* cubic yttria, substitutional Bi on the Y site, on the Y site with 6 O neighbours at a mean 2.28 Å, net spin 0 μB at charge -2 and 1 μB at charge -3, in a metastable form at charge -3: DD-r²SCAN (remark: one charge is never the lowest (negative U); such values missed their lab check) E_opt (vertical), electron photoionization to the conduction band from charge -3 2.07 eV